Computed values

[DFT-r2SCAN] near-interface Ge dangling bond with three O back-bonds at GeO2/Ge(110), in the amorphous GeO2, 2.0 Å away from interface 2 (remark: one site in one model; shallow levels aren't counted): most stable charge state over the full Ge bandgap = 0.00 e
[TASK] interstitial O near the interface of HfO2 on Ge(001), 7.2 Å into the Ge from interface 2, the lower (001) face of Ge against HfO2, bonded to 2 Ge at charge 0 (remark: one site in one model; shallow levels aren't counted): most stable charge state over the full Ge bandgap = 0.00 e